First-principles data

* La2Mn2Co15 (R-3m): r²SCAN average La Bader charge 1.39 e, average Mn Bader charge 0.51 e, average Co Bader charge -0.25 e
* In4IBrCl2 (P2/m, No. 10): HSE06 calculated band gap Eg 1.33 eV
* Sr2TaMoO6 (Fm-3m, No. 225): r2SCAN+U abs(CQ) for Ta 21.8 MHz, highest zero-field quadrupole resonance frequency of the Ta nuclei 4.68 MHz, EFG Vzz (Mo) -0.093 ×10²¹ V/m², η of the EFG at Mo 0.00, abs(CQ) for Mo 0.050 MHz, highest zero-field quadrupole resonance frequency of the Mo nuclei 0.015 MHz
* chalcopyrite zinc tin nitride: HSE06 calculated band gap Eg 1.18 eV